Calculated properties

Q: What does DFT-r2SCAN give for a (101)-oriented SrMgSn surface (Pnma, No. 62) (terminated by SrSn over Sr)?
A: The out-of-plane displacement of outer strontium atoms (positive away from the slab centre) is 0.15 Å and the out-of-plane displacement of outer tin atoms (positive away from the slab centre) is -0.08 Å.

Q: What does r2SCAN+rVV10 give for CaAl2Si2-type BaMg₂As₂?
A: The average volume per atom is 26.7 Å³ per atom.